DFT results

Q: What does r²SCAN+rVV10 give for a short-circuited MoN(0001)/Al₀.₈₆B₀.₁₄N(0001)/MoN(0001) capacitor with a wurtzite film and N-terminated electrodes (8 cation planes thick, ordered alloy with zigzag chains of the rarer cation, NiAs-type MoN strained to fit the film, abrupt single-domain model, at the interface that the polarization points toward) (remark: not checked against measurements; the electrode is strained by up to 6.4%; an electrode reconstructed)?
A: The number of contacts per unit area between film Al and electrode Mo atoms is 7.2 per nm², the d_min(Al_film–Mo_electrode) is 2.85 angstrom and the average Al(film)–Mo(electrode) contact distance is 3.06 angstrom.